Calculations on a neutral Na vacancy (6-fold site) in CsNa2Bi (P-3m1) (32-atom cell) with PBEsol yield an electronic density of states near the Fermi level (within about 0.4 eV) of 0.671 states/eV per atom.